## trigonal Ga1 In5 N6 [P3m1, no. 156], O_N (site 6 of 6), with 16.7% oxygen
WC results
calculated highest occupied to lowest unoccupied eigenvalue gap: 0.000 eV

## 1:2 ordered perovskite barium magnesium niobate, Ti_Nb, with 25% titanium
r2SCAN results
calculated highest occupied to lowest unoccupied eigenvalue gap: 0.000 eV

## trigonal Al2 Ga6 Se7 Te1 [P3m1, no. 156], Si_Al (site 2 of 2), with 16.7% silicon
PBE+rVV10L results
calculated highest occupied to lowest unoccupied eigenvalue gap: 0.000 eV

## tetragonal Au2 Pb1 [I4_1/amd, no. 141], neutral V_Pb, -0.8% biaxial strain in the (001) plane, 24-atom supercell
rSCAN results
calculated highest occupied to lowest unoccupied eigenvalue gap: 0.000 eV